Within r²SCAN+rVV10, an isolated slab with 6 metal-atom layers built from bulk ferroelectric Pca21 ZrO2 in the (010) orientation (polar axis along c, 1 HF adsorbed on each surface per 27 Å² cell) (remark: not checked against measurements) is found to have a mean bond length of OH bound to 2 cations (at the surface) of 2.12 Å and a mean Bader charge of OH bound to 2 cations (at the surface) of -0.65 e.
an isolated slab with 8 metal-atom layers built from bulk ferroelectric Pca21 Hf0.5Zr0.5O2 in the (011) orientation (1 HF adsorbed for every 37 Å² of each face, alternately stacked Hf and Zr planes, polar direction parallel to c) was studied in r²SCAN+rVV10 (remark: not checked against measurements; it may have no barrier to the lower form; only metastable), where its mean bond length of OH bound to 2 cations (at the polarization's negative face) equals 2.19 Å and its mean Bader charge of OH bound to 2 cations (at the polarization's negative face) equals -0.69 e.
Within r²SCAN+rVV10, an isolated slab with 5 metal-atom layers built from bulk ferroelectric Pca21 HfO2 in the (111) orientation (in-plane lattice biaxially strained by -3%, c is the polar axis, negative face decorated with H⁺ and positive face with OH⁻, each at 1 per 42 Å²) (remark: not checked against measurements) is found to have a mean bond length of OH bound to 2 cations (at the polarization's negative face) of 2.16 Å and a mean Bader charge of OH bound to 2 cations (at the polarization's negative face) of -0.69 e.